Within harmonic transition-state theory on r²SCAN+rVV10//rev-vdW-DF2, the reaction CH3N* → CH2N* + H* on Co(0001) (remark: the same calculation in rev-vdW-DF2 missed its lab check on barriers) is found to have a 200 °C forward rate constant, log10(k/s⁻¹) of 7.2, a 300 °C forward rate constant, log10(k/s⁻¹) of 8.2, a 400 °C forward rate constant, log10(k/s⁻¹) of 8.8 and a log10(k_rev/s⁻¹) at 300 °C, per site at unit coverages of 6.9. The reaction Zr(NH3)2* + 4 F* → Zr vacancy + ZrF4(NH3)2(g) at a top Zr atom (originally bonded to already come out onto the surface, 6.4 Å from its site, and has 6 F) on fluorinated monoclinic ZrO2(-111), with 18.0 F per nm² (in a rebuilt form of the surface, 1.33 nm² cell) was studied in r²SCAN+rVV10 (remark: not checked against measurements; includes a rearrangement of the surface; the surface has many rebuilt forms, and lower ones may exist; the surface is metastable, as it has a lower form), where its energy to desorb the etch product equals 3.51 eV. Ta in place of Hf paired with N in place of O at the 180° domain wall on (010) in polar orthorhombic (Pca21) Hf0.5Zr0.5O2 (with the tetragonal pattern kept and the polar layers in register, cations ordered in planes that alternate along c, charge 0, defect at (0, 0, 0) and (0.25, -0.25, 0.25) of the non-polar parent's cell, 3-fold O site, one defect per 53 Å² of wall, wall moving with oxygen staying in its cation tetrahedron) was studied in PBEsol on r²SCAN+rVV10 geometries (remark: not checked against measurements), where its barrier to domain-wall motion in the defect-free reference, same wall area equals 0.127 eV. Within transition-state theory on r²SCAN+rVV10, the reaction O-H* + AlMe2(OiPr) → O-AlMe(OiPr)* + CH4 (AlMe2(OiPr) = isopropoxodimethylaluminium) at a full inhibitor layer of acetylacetone (enol) (bound by Hacac + OH* → C5H7O2* + H2O; 3.6 per nm²), less one molecule per cell, on amorphous Al2O3 film surface with an areal OH density of 7.2/nm² (1.11 nm² cell, gas at 10 Pa) (remark: not checked against measurements; one patch of a glass that a learned potential made; the slab has a lower form; with estimated vibrations) is found to have a lg(r_net / s⁻¹) per site, competing pathways excluded, T = 150 °C of 2.3, a lg(r_net / s⁻¹) per site, competing pathways excluded, T = 250 °C of 1.4 and a lg(r_net / s⁻¹) per site, competing pathways excluded, T = 350 °C of 0.8.